r²SCAN gives Y7ZnZr8N16 [P-1] a modulus of rigidity of 146 GPa and a Young's modulus E of 357 GPa. r²SCAN predicts that Mn₂₃B₆ [Fm3̄m, cubic] has a modulus of rigidity of 99 GPa and a Young's modulus E of 225 GPa. r²SCAN gives TcCo5Ga4 [P4/mmm] a modulus of rigidity of 92 GPa and a Young's modulus E of 237 GPa. r²SCAN+rVV10 predicts that Cs₈Cu₁₆IrV₇Se₃₂ [P1, triclinic] has a modulus of rigidity of 9 GPa and a Young's modulus E of 24 GPa.